1. activated complex in the gas-phase reaction between SiCl3(CH2CH2CH3) and cyclic OSiH2OSiH2OSiH2OSiH2 yielding SiCl2(CH2CH2CH3)(OSiH2OSiH2OSiH2OSiH2Cl), singlet path; second reactant: a molecular model of a siloxane ring of four Si; surface modeled: silica: ωB97X-D3(BJ) breaking Si–Cl bond length 2.64 Å, breaking-bond Si-Cl MBO 0.37, breaking Si–O bond length 1.83 Å, breaking-bond Si-O MBO 0.63, incipient Si–O bond distance 1.74 Å, Mayer bond order of the incipient Si···O bond 0.84
2. pre-reactive complex in the gas-phase reaction of MoCl5 with Si(NH2)(OSiH3)3 to give Mo(NH2)Cl4 and SiCl(OSiH3)3, doublet; second reactant: a molecular model of an amino group on oxide; surface modeled: silicon oxynitride: ωB97X-D3(BJ) r_Si–Cl (bond formed during the reaction) 3.39 Å, Mayer bond order of the Si–Cl bond formed in the reaction 0.07
3. reactant complex of the gas-phase oxidative addition Ir(acac)(CO) + SiH2Cl2 → Ir(SiH2Cl)(acac)Cl(CO), singlet; acac: acetylacetonate: ωB97X-D3(BJ) d(Si–Cl) for the bond broken by the reaction 2.11 Å, Si-Cl Mayer bond order (bond broken by the reaction) 0.96, r_Ir–Si (bond formed during the reaction) 3.44 Å, Mayer bond order of the Ir–Si bond formed in the reaction 0.00, r_Ir–Cl (bond formed during the reaction) 2.35 Å, Mayer bond order of the Ir–Cl bond formed in the reaction 0.48
4. TS of the ligand exchange SnCl2(g) + Si2H6(g) → SnHCl(g) + SiH3SiH2Cl(g), along the singlet reaction coordinate: ωB97X-D3(BJ) incipient Si–Cl bond distance 2.38 Å, Mayer bond order of the incipient Si···Cl bond 0.60
5. TS of the ligand exchange SiHCl3(g) + SiH2I2(g) → SiHCl2I(g) + SiH2ClI(g), along the singlet reaction coordinate: ωB97X-D3(BJ) breaking Si–Cl bond length 2.53 Å, breaking-bond Si-Cl MBO 0.49, breaking Si–I bond length 2.53 Å, breaking-bond Si-I MBO 0.84, incipient Si–I bond distance 2.52 Å, Mayer bond order of the incipient Si···I bond 0.88
6. TS of the protolysis SiHCl3(g) + HN(CH3)2(g) → SiHCl2N(CH3)2(g) + HCl(g), along the singlet reaction coordinate: ωB97X-D3(BJ) breaking Si–Cl bond length 3.12 Å, breaking-bond Si-Cl MBO 0.18, breaking H–N bond length 1.14 Å, breaking-bond H-N MBO 0.61, incipient Si–N bond distance 1.81 Å, Mayer bond order of the incipient Si···N bond 0.91
7. second transition state in the aqueous cleavage of the Si-Cl bond of Si(SiH3)3-Cl (a cluster model of silicon after a halogen's etch) by water (helped by NH3), 3 further explicit waters, etchant at 1 mol/L, associative path; at this point: Si-Cl breaks and 2 H transfers: B3LYP-D4/C-PCM silicon–chlorine separation along the bond to the leaving group 2.802 Å, imaginary frequency magnitude 832 cm⁻¹
8. gaseous SiCl2Br⁺, singlet, cation of: bromodichlorosilyl radical: ωB97X-D3(BJ) distance between the central Si atom and a coordinating Cl atom 1.947 Å, d(Si–Br) 2.094 Å, narrowest Br–Si–Cl angle 120 degrees, largest Br–Si–Cl bond angle 121 degrees, angle subtended at Si by two Cl atoms 119 degrees
9. pre-reactive complex in the gas-phase reaction of SiCl3(CH2CH2CH3) with HOSiH2OSiH2OH to give SiCl2(CH2CH2CH3)(OSiH2OSiH2OH) and HCl, singlet; second reactant: a molecular model of a pair of neighbouring silanols; surface modeled: silica: ωB97X-D3(BJ) d(Si–Cl) for the bond broken by the reaction 2.05 Å, Si-Cl Mayer bond order (bond broken by the reaction) 1.15, d(H–O) for the bond broken by the reaction 0.96 Å, H-O Mayer bond order (bond broken by the reaction) 0.91, r_Si–O (bond formed during the reaction) 4.29 Å, Mayer bond order of the Si–O bond formed in the reaction 0.00
10. reactant complex of the gas-phase ligand exchange Ni(tmeda)Cl2 + SiH2Cl2 → NiH(tmeda)Cl + SiHCl3, triplet; tmeda: tetramethylethylenediamine: ωB97X-D3(BJ) r_Si–Cl (bond formed during the reaction) 3.07 Å, Mayer bond order of the Si–Cl bond formed in the reaction 0.14
11. the gas-phase ligand exchange SiCl4 + Al(N(CH3)2)3 → SiCl3N(CH3)2 + Al(N(CH3)2)2Cl: ωB97X-D3(BJ) distance between the Si and Cl atoms of the reacting bond in the first reactant 2.02 Å, Mayer bond order in reactant 1 of the Si–Cl bond involved in the reaction 1.25, Hirshfeld partial charge on the Si atom of the first reactant 0.34 e, reacting Al-N bond distance in reactant 2 1.78 Å, MBO(Al–N) for the reacting bond in the second reactant 1.11, aluminum partial charge in reactant 2 (Hirshfeld scheme) 0.58 e
12. insertion SiH2Cl2(g) + SiH2(g) → SiH2ClSiH2Cl(g): ωB97X-D3(BJ) distance between the Si and Cl atoms of the reacting bond in the first reactant 2.04 Å, Mayer bond order in reactant 1 of the Si–Cl bond involved in the reaction 1.18, Hirshfeld partial charge on the Si atom of the first reactant 0.35 e
13. gas-phase RhCl(PF3)2···SiH2Cl2 adduct formed prior to ligand exchange to RhH(PF3)2 and SiHCl3, spin multiplicity 1: ωB97X-D3(BJ) r_Si–Cl (bond formed during the reaction) 3.02 Å, Mayer bond order of the Si–Cl bond formed in the reaction 0.08
14. the product complex of the gas-phase ligand exchange ScCl3 + SiH2I2 → ScCl2I + SiH2ClI, singlet: ωB97X-D3(BJ) r_Si–Cl (bond formed during the reaction) 2.12 Å, Mayer bond order of the Si–Cl bond formed in the reaction 0.89
15. gaseous SiCl3(NHtBu): PBE0-D3(BJ) d(Si-Cl), centre to ligand 2.047 Å, d(Si-N), centre to ligand 1.680 Å, intrinsic atomic orbital (IAO) charge of the central Si atom 1.23 e, central-atom Si charge from Bader charge analysis 3.02 e
16. the third intermediate in the aqueous cleavage of the Si-Cl bond of SiCl3-Cl by water (helped by HF), 3 further explicit waters, etchant at 1 mol/L, associative path; at this point: adduct: B3LYP-D4/C-PCM silicon–chlorine separation along the bond to the leaving group 2.222 Å, internuclear separation R(Si–O) of the new bond 1.665 Å, angle of the new bond relative to the bond to the leaving group 90 degrees